Calculated properties

Cu on the Ni site at the (101) twin boundary in MnP-type NiSi, on the Ni site under the strongest compression, 1 solute/1.01 nm²
functional: DFT-r2SCAN
remark: not checked against measurements
energy of the segregated solute minus that of the solute on a substitutional site in bulk NiSi: -0.12 eV